Neutral Al on the Ge site (site 2 of 5) in Zr₄AlGe₇ in C2 (48-atom cell, from the pure elements) was studied in DFT-PBEsol (remark: doubtful: it relaxed to a cell whose proportions differ from the given one's by over 8%), where its defect formation energy equals 0.06 eV. A neutral vacancy on the Mo sublattice (site 2 of 2) in WMoS₃Se in Imm2 (24-atom cell, from the pure elements) was studied in r2SCAN+D3(BJ), where its defect formation energy equals 7.09 eV. Within DFT-HSE06, neutral Sb on the Sr site in Sr₂ScSbO₆ in I4/m (30-atom cell, from the pure elements) (remark: doubtful: it includes the strain energy of another functional's geometry) is found to have a defect formation energy of 6.96 eV. Within SevenNet-l3i5 (machine-learned potential), a neutral vacancy on the Ga sublattice (next to 6 Ga and 6 Ti) in TiNbGaC in P6̄m2 (32-atom cell, from the pure elements) is found to have a defect formation energy of 2.27 eV. Within OFR2, a neutral vacancy on the N sublattice (next to 5 Ta) in Ta₂MoN₃ in Pmc2₁ (24-atom cell, from the pure elements) (remark: doubtful: it includes the strain energy of another functional's geometry) is found to have a defect formation energy of 3.45 eV. A neutral vacancy on the O sublattice (4-fold site) in LiNi₂IO₆ in R3 (40-atom cell, from the pure elements) was studied in DFT-HSE06 (remark: doubtful: it includes the strain energy of another functional's geometry), where its defect formation energy equals 3.14 eV. A neutral vacancy on the Rh sublattice (7-fold site) in Sr₃Rh₇Cu₂ in C2/m (36-atom cell, from the pure elements) was studied in DFT-PBEsol, where its defect formation energy equals 1.21 eV. A neutral vacancy on the Ni sublattice (site 5 of 5) in VNi₁₄Ga in P4/mmm (32-atom cell, from the pure elements) was studied in DFT-r2SCAN (remark: doubtful), where its defect formation energy equals 1.62 eV. Within PET-MAD-S 1.6 (machine-learned potential), neutral C at an interstitial site in Au₄Al₃ in I4/mmm (35-atom cell, from the pure elements) is found to have a defect formation energy of 1.49 eV. A neutral native Sr interstitial in SrPt₂Zn₃ in P6/mmm (36-atom cell, from the pure elements) was studied in DFT-r2SCAN (remark: doubtful), where its defect formation energy equals 2.97 eV. A neutral vacancy on the Y sublattice in Y₂Ir₃PtSi₄ in P4̄m2 (30-atom cell, from the pure elements) was studied in r2SCAN+D3(BJ), where its defect formation energy equals 4.94 eV. Within N12, a neutral vacancy on the Nb sublattice in Ti₂NbB₄ in Immm (35-atom cell, from the pure elements) (remark: doubtful: it includes the strain energy of another functional's geometry) is found to have a defect formation energy of 6.40 eV.